First-principles data

In$_{3}$GaSe$_{3}$S, Zn$_{\mathrm{Ga}}$ center (next to 1 In, 1 S and 2 Se) in a sheet, on 1 of 4 sublattice sites | DFT (r2SCAN) | ionization potential (IP): 6.0 eV
KNaZnSe$_{2}$ (001) in C2/c, 8.1 Å thin film | DFT (LDA) | ionization potential (IP): 4.5 eV
MgZn$_{3}$SeTe$_{3}$ (010) in Cm, 8.5 Å thin film | HISS | ionization potential (IP): 6.3 eV
YAlN$_{2}$ (010) in Pna2$_{1}$, 10.5 Å thin film | r²SCAN+D3(BJ)-ATM | ionization potential (IP): 4.0 eV
InGaAs$_{2}$ (100) in P$\bar{4}$m2, 10.4 Å thin film | DFT (r2SCAN) | ionization potential (IP): 5.0 eV
SrZrPI (11$\bar{2}$0) in R3m, 4.0 Å thin film | HSE12 | ionization potential (IP): 2.8 eV
bismuth oxyselenide (001) in C2/c, 11.5 Å thin film | r²SCAN+D4 | ionization potential (IP): 6.3 eV [experimental value: Bi2O2Se (I4/mmm): ionisation energy = 5.1 eV (n-type, valence band level)]
In$_{2}$Ga$_{2}$AlSb$_{5}$ (100) in I$\bar{4}$m2, 8.9 Å thin film | DFT-PBEsol | ionization potential (IP): 4.6 eV
Al$_{2}$SiS (110) in I$\bar{4}$2d, 3.9 Å thin film | r²SCAN+D4 | ionization potential (IP): 5.4 eV
lead(II) telluride (11$\bar{2}$0) in P6$_{3}$/mmc, 9.0 Å thin film | HISS | ionization potential (IP): 5.0 eV [experimental value: PbTe (Fm-3m): ionisation energy = 5 eV (sum of gap and electron affinity)]
WMo$_{2}$Se$_{3}$Te$_{3}$ in Cm, sheet, 1 layer thick | vdW-DF-cx (remark: doubtful) | ionization potential (IP): 5.0 eV
Pt$_{2}$S$_{3}$Se, sheet | DFT-PBEsol | ionization potential (IP): 6.1 eV
CuHgSI (010) in Pna2$_{1}$, 8.3 Å thin film | DFT (r2SCAN) | ionization potential (IP): 5.4 eV
ScSbSeTe$_{2}$ in C2/m, sheet, 2-layer stack | r²SCAN+D3(BJ) | ionization potential (IP): 5.4 eV
Li2CaBr4 in C2/m, (110) surface, 8.1 Å film | DFT-PBEsol | ionization potential (IP): 7.1 eV
VPtSe4 (vanadium platinum selenide), P replacing Se (P(Se)) (site 3 of 4) in a sheet, 12.5% P-doped | PBEsol+SOC | ionization potential (IP): 4.9 eV